Simulation summary

Compound; Space group; Case; Functional; Remark; Magnetic moment per atom [μB per atom]
BaFeO6I; P312; (11-20) surface, 7.9 Å film; DFT (r2SCAN); not the ground state; 0.41
Pt2NiAg; -; (11-20) surface slab, t ≈ 8 Å, outermost Ag atoms replaced with Au; hybrid DFT (HSE06); -; 0.48